First-principles data

N2H4 adsorbed on Ru(0001) precovered with 1.9 acac per nm², 1.59 nm² cell, acac: acetylacetonate by rev-vdW-DF2 => nearest-neighbour N_ads–Ru_surf distance 2.16 Å, N–H bond length in the adsorbate 1.03 Å, N–N bond distance in the adsorbate 1.47 Å
Cl segregated to the coincidence interface between Mo(110) and Ti(0001), one solute atom per 1.05 nm², matched at 15:14 surface cells, rotated by 0.4°, Ti strained by 1.4% and -0.6% by RPBE (remark: not checked against measurements; an idealized interface, with no sites tried inside the Ti; the partner has distorted; a lower, rearranged form isn't counted) => impurity segregation energy from substitutional solution in bulk molybdenum, energetically most favourable site (negative if bound) -1.63 eV
alpha-quartz silicon dioxide, native silicon interstitial, charge +2, C1 symmetry, local vibrational mode: the 2nd highest of 3 found about its light atoms, mostly of atoms other than the defect's Si, in a phonon gap by PBEsol at r2SCAN's lattice (remark: its lab check passed, but had no case like this; further local modes may be missing) => harmonic vibrational frequency 978 cm⁻¹
carbon (C) (Fd-3m, #227), vacancy-mediated silicon diffusion on the carbon sublattice, path: the lowest for long-range travel, charge -2 by DFT (r2SCAN) (remark: this method missed its lab check) => ΔP_min, lowest principal value of the transition-state elastic dipole tensor less the orientational average of the ground-state one (P > 0 for expansion) -27.1 eV, middle principal value of the elastic dipole difference between the transition state and the orientational average of the ground state, positive for expansion 21.6 eV, largest principal value of the saddle-point elastic dipole tensor relative to the orientationally averaged ground-state dipole tensor (positive for lattice expansion) 34.3 eV